DFT results

At the r2SCAN+rVV10 level, a ferroelectric o-phase (Pca21) Hf0.5Zr0.5O2 (001) layer between two grounded Ti-terminated TiN (111) contacts (8 cation planes thick, ordered alloy, rock-salt TiN strained to fit the film, single domain, polarization counted from cubic fluorite, with Ge in place of all the outermost cations at its top interface, polarized toward the top interface, at the interface that the polarization points toward) (remark: not checked against measurements; an interface reacted; the film reconstructed here) shows a number of contacts per unit area between film O and electrode Ti atoms of 22.7 per nm², a smallest interatomic separation between film-side O and electrode-side Ti of 1.94 Å, an average O(film)–Ti(electrode) contact distance of 1.99 Å, a number of contacts per unit area between film Ge and electrode Ti atoms of 11.4 per nm², a smallest interatomic separation between film-side Ge and electrode-side Ti of 2.49 Å and an average Ge(film)–Ti(electrode) contact distance of 2.82 Å.